Calculated properties

Formula	Symmetry	Case	Theory	Remark	Result
w-AlN	-	O_N–S_N complex, charge +1, spin 1/2, about C1 symmetry, nucleus: Al with 2 N at 1.86 to 1.87 Å, 1 O at 1.97 Å and 1 S at 2.28 Å, with the most spin	HSE06	this charge is never the stable one; the sign means little, as η is near 1	²⁷Al quadrupolar coupling constant -8.81 MHz; asymmetry parameter of the electric-field-gradient (EFG) tensor 0.97
alpha-quartz SiO2	P3221	S_O–H_i complex, overall spin moment 1 μB when the defect charge is 0, 0 μB when it is -1, metastable arrangement when it is -1	r²SCAN	one charge is never the lowest (negative U); such energies were too low in their lab check	vertical optical ionization energy, electron to the conduction band, initial charge state -1 4.81 eV; vertical optical emission energy, defect to valence band, charge -1 before capture 1.79 eV
Ti-doped antipolar orthorhombic Pbca HfO2 with 6.25% of the cation sites occupied by Ti	-	epitaxially strained to the (001) plane of the polar phase at +2% biaxial strain, in its own lowest-energy orientation, single Hf30Ti2O64 SQS	r²SCAN	not checked against measurements	shortest axis of the pseudocubic unit cell 4.911 Å; intermediate-length cell edge in the pseudocubic setting 5.111 Å; maximum pseudocubic lattice parameter 5.347 Å
CoSi2(110) slab with one Ni atom substituted at the Si site 3.8 Å below its Co/Si-terminated surface	-	-	BEEF-vdW on rescaled rev-vdW-DF2 geometries	the same calculation in rev-vdW-DF2 missed its lab check on pure metals	substitution energy relative to bulk Si and ferromagnetic bulk Ni 0.93 eV
AlH(CH3)2(ads) → Al(CH3)2(ads) + H(ads) on iPr-dad-precovered (1.2 nm⁻²) Al/Ni-terminated NiAl(110)	-	1.64 nm² cell, iPr-dad: 1,4-diisopropyl-1,4-diazabutadiene	r2SCAN+rVV10//rev-vdW-DF2	this method puts whole depositions too far uphill	reaction energy with each species adsorbed separately -0.23 eV
Zn/Sn co-doped rocksalt AlN with 25% Zn and 25% Sn on the cation sites	-	unstressed, disorder represented by a single Al24Zn12Sn12N48 quasirandom cell	PBEsol	not checked against measurements	lattice constant a 4.278 Å
zinc-blende SiC	-	Al_Si–P_Si complex, 3C polytype, charge 0, Cs symmetry, atom: the defect's P, with 4 C as neighbours	HSE06 at r2SCAN's lattice	-	Einstein frequency along the stiffest axis (all other atoms fixed) 545 cm⁻¹
reaction Ru(EtCp)(dmpd)* + O* → Ru(EtCp)* + CH3C(CH2)CHC(CH3)CH2O* on Ru(0001) precovered with 5.0 O per nm²	-	1.59 nm² cell, dmpd: 2,4-dimethylpentadienyl	harmonic transition-state theory on RPBE//rev-vdW-DF2	the path may rise further; only an estimate, as no saddle converged; may be too fast, as any rise to the separated fragments isn't counted	log10 of the forward rate constant in site⁻¹ s⁻¹ at 200 °C and unit coverages -12.6; log10 of the forward rate constant in site⁻¹ s⁻¹ at 300 °C and unit coverages -8.2; log10 of the forward rate constant in site⁻¹ s⁻¹ at 400 °C and unit coverages -5.0